Compound; System; Functional; Remark; Change in ideal tensile strength relative to the perfect crystal pulled the same way in its primitive cell [%]
the (103)[010] symmetric tilt grain boundary in C11b MoSi2; pulled along its normal at 0 K with the lateral lattice held, 36-site bicrystal 3.2 Å across at its narrowest with boundaries 12 Å apart; DFT-PBEsol; not checked against measurements; -16.7